A sulfur substitutional on tellurium in α-arsenic telluride (4i site, CN = 3 (As), mean d = 2.82 Å) was studied in r2SCAN+rVV10 (remark: this charge state isn't settled), where its d_min(S–As), q = 0 equals 2.21 Å, its displacement of S from the lattice site in charge state 0 equals 0.41 Å, its d_min(S–As), q = -2 equals 2.32 Å and its displacement of S from the lattice site in charge state -2 equals 0.38 Å.